Calculated properties

Ca5Co2Sc2O12 [C2]
functional: r2SCAN+U and HSE06
effective e_33 along the optimum direction: 0.14 C/m2
maximum longitudinal piezoelectric strain constant: 0.9 pC/N
maximum shear piezoelectric charge constant: 2.5 pC/N
unsigned hydrostatic piezo coefficient d_h: 0.7 pC/N
largest longitudinal open-circuit electric field per unit uniaxial stress: 8.7 mV m/N
highest thickness coupling coefficient k_t²: 0.1 %

MgSrBaSbP [Cmc2_1, No. 36]
functional: r2SCAN+rVV10 and r2SCAN
effective e_33 along the optimum direction: 0.54 C/m2
maximum longitudinal piezoelectric strain constant: 14.4 pC/N
maximum shear piezoelectric charge constant: 25.0 pC/N
unsigned hydrostatic piezo coefficient d_h: 3.9 pC/N
largest longitudinal open-circuit electric field per unit uniaxial stress: 98.5 mV m/N
highest thickness coupling coefficient k_t²: 3.5 %

ZrSrSi3O9 [P-6c2, No. 188]
functional: r2SCAN
effective e_33 along the optimum direction: 0.08 C/m2
maximum longitudinal piezoelectric strain constant: 0.8 pC/N
maximum shear piezoelectric charge constant: 1.5 pC/N
unsigned hydrostatic piezo coefficient d_h: 0.0 pC/N
largest longitudinal open-circuit electric field per unit uniaxial stress: 10.2 mV m/N
highest thickness coupling coefficient k_t²: 0.0 %

RhTaGe [F-43m, No. 216]
functional: r2SCAN
effective e_33 along the optimum direction: 0.04 C/m2
maximum longitudinal piezoelectric strain constant: 0.2 pC/N
maximum shear piezoelectric charge constant: 0.3 pC/N
unsigned hydrostatic piezo coefficient d_h: 0.0 pC/N
largest longitudinal open-circuit electric field per unit uniaxial stress: 0.8 mV m/N
highest thickness coupling coefficient k_t²: 0.0 %